Compound & Space group & Case & Functional & Remark & Result & experiment \\
\hline
As$_{4}$Cu$_{6}$K$_{3}$Na$_{3}$ & Cm, no. 8 & - & GGA-PBE & doubtful: it includes the strain energy of another functional's geometry & formation energy -0.28 eV per atom & - \\
AlGa$_{2}$InP$_{4}$ & Amm2, no. 38 & - & GW (G0W0 from PBE) & - & computed smallest direct gap 1.994 eV & - \\
CoMnS$_{2}$Te$_{2}$ & Pm, no. 6 & (001)-plane biaxial strain: +2.4% & GGA-PBE & doubtful & longest distance from S to its first shell of neighbours 2.851 Å; strain normal to the (001) plane -0.757 % & - \\
GeMgNSb & P3m1, no. 156 & - & GGA-PBEsol & - & elastic constant C33 97.59 GPa; elastic constant C44 8.42 GPa; Poisson's ratio (Hill average) 0.333 & - \\
InN$_{3}$Sc$_{2}$ & P$\bar{3}$m1, no. 164 & pressurized to 3 GPa & GGA-PBE & - & volume 11.8 Å³ per atom & - \\
GeO$_{8}$Si$_{3}$ & C2/m, no. 12 & (100)-plane biaxial strain: +1% & GGA-PBEsol & - & computed smallest direct gap 3.662 eV & - \\
HfO$_{8}$TiZr$_{2}$ & Pmm2, no. 25 & - & GGA-PBE & - & lattice constant a 3.562 Å; lattice constant b 3.566 Å; lattice constant c 10.51 Å; density 6.676 g/cm³; mean distance to the nearest neighbour 2.032 Å & - \\
CoPd$_{2}$PtSi$_{4}$ & Pm, no. 6 & under uniaxial strain of -1% in the [010] direction & GGA-PBEsol & - & lattice constant a 5.425 Å; lattice constant b 3.398 Å; lattice constant c 5.983 Å; density 8.720 g/cm³; mean distance to the nearest neighbour 2.353 Å; shortest distance from Si to its first shell of neighbours 2.305 Å & - \\
cubic barium titanium oxide & Pm$\bar{3}$m, no. 221 & (001)-plane biaxial strain: +2% & GGA-PBEsol & - & mean electron effective mass 0.59 electron masses & BaTiO3 (P4mm): electron mass = 6.5 m_e (n-type) \\
As$_{2}$In$_{8}$P$_{3}$Sb$_{3}$ & Pm, no. 6 & (100)-plane biaxial strain: +1.5% & GGA-PBEsol & - & longest distance from In to its first shell of neighbours 2.839 Å; strain normal to the (100) plane -1.090 % & - \\
GeTa$_{2}$Te & Imm2, no. 44 & (010)-plane biaxial strain: +3% & CHGNet 0.3.0 (machine-learned potential) & doubtful: it relaxed to a cell whose proportions differ from the given one's by over 8% & volume 21.0 Å³ per atom & - \\
molybdenum diselenide (MoSe$_{2}$) & - & 2D sheet, lattice fixed to that of MoS$_{2}$ & PBE+SOC & - & ionization potential 5.04 eV & - \\
Al$_{3}$As$_{2}$InP$_{2}$ & Pm, no. 6 & (001)-plane biaxial strain: +2.4% & DFT-LDA & - & hole mass (harmonic mean over directions) 0.175 m_e & - \\
NaYF4 & R-3m & - & PET-MAD-S 1.6 (machine-learned potential) & - & volume 13.8 Å³ per atom & - \\
SeTeW & P$\bar{3}$m1, no. 164 & ordered, space group P$\bar{3}$m1, 25% unlike pairs & optB86b-vdW & doubtful: the gap is so narrow that the bands may be crossed or inverted & computed band gap 0.06 eV & - \\
Eu2YCo & Pnma & - & PBE+U & - & volume 30.7 Å³ per atom & - \\